When an ultrathin sheet of SnAs$_2$Se$_2$Te$_2$ (lattice parameters set to SnSb$_2$Se$_2$Te$_2$ values) is calculated with r2SCAN (remark: doubtful), the density of states within about 0.2 eV of the Fermi level is 0.070 states/eV per atom. We ran PBE on HfSiC$_2$ (space group Cm) and found that its hole mass (harmonic mean over directions) is 1.141 m_e. When Al2Rh (space group P4/mmm) is calculated with r2SCAN, the density is 5.206 g/cm³, the mean distance to the nearest neighbour is 2.536 Å, the lattice constant a is 4.240 Å, the lattice constant c is 2.784 Å and the mean distance from the Rh site to its 8 nearest neighbours is 2.536 Å. We ran PBEsol on NdMnO3 (space group Pm-3m) (remark: not the ground state) and found that its formation energy is -2.62 eV/atom.